Crystal & Space group & Case & Theory & Result \\
\hline
tetragonal Al4 Sb1 Se3 & No. 139 & - & GGA-PBEsol & electronic density of states near the Fermi level (within about 0.2 eV) 0.353 states/eV per atom \\
orthorhombic Al1 Ca1 Ir1 Sn1 & No. 36 & at 2 GPa & GGA-PBEsol & electronic density of states near the Fermi level (within about 0.2 eV) 0.461 states/eV per atom \\
hexagonal Ni1 Sn8 & No. 189 & - & GGA-PBEsol & electronic density of states near the Fermi level (within about 0.2 eV) 0.433 states/eV per atom; VRH shear modulus G 11.71 GPa; Young's modulus (Voigt–Reuss–Hill average) 32.77 GPa; C11 67.38 GPa; C12 52.88 GPa; C13 40.22 GPa \\
tetragonal Ce1 Ru2 Si2 & No. 139 & - & PBEsol+U+SOC & electronic density of states near the Fermi level (within about 0.2 eV) 1.294 states/eV per atom; largest local magnetic moment (spin contribution) 0.252 μ_B; largest orbital moment magnitude on any atom 0.236 μ_B \\
rhombohedral Ag6 Si1 & No. 166 & - & GGA-PBEsol & electronic density of states near the Fermi level (within about 0.2 eV) 0.266 states/eV per atom \\
L12 Ni$_{3}$Si & - & - & DFT-LDA & electronic density of states near the Fermi level (within about 0.2 eV) 0.547 states/eV per atom; average Fermi velocity 1.495 10⁵ m/s \\
triclinic Cu1 Se6 Y3 & No. 2 & +1% uniaxial strain along [001] & optB88-vdW & electronic density of states near the Fermi level (within about 0.2 eV) 0.262 states/eV per atom \\
trigonal Nb1 S5 Se1 Sn2 & No. 156 & -1.5% uniaxial strain along [11-20] & HSE & electronic density of states near the Fermi level (within about 0.2 eV) 0.190 states/eV per atom \\